DFT results

LDA run on cubic ScAlO3 (scandium aluminate) [Pm-3m, no. 221] finished: electron band mass = 0.59 m₀
HISS run on trigonal ordered Mg0.5Zn0.5S [P3m1, no. 156], 2 + 2 superlattice finished: electron band mass = 0.24 m₀
r2SCAN run on triclinic MgMnW2O8 [P-1, no. 2], 2 + 2 superlattice (remark: not the ground state) finished: electron band mass = 2.09 m₀
PBEsol run on rhombohedral Zn2HfSnO6 [R3, no. 146], 2 + 2 superlattice finished: electron band mass = 0.29 m₀
PBEsol run on Y2CuAgO4 [P-3m1], 2 + 2 superlattice finished: electron band mass = 1.03 m₀
vdW-DF-C09 run on triclinic SiGeSe2S2 [P1, no. 1], 1 + 1 superlattice finished: electron band mass = 1.18 m₀
r2SCAN run on KNbO3 [Amm2] finished: electron band mass = 0.53 m₀
TASK run on Ba2CPNI2 [Cm] (remark: doubtful) finished: electron band mass = 2.08 m₀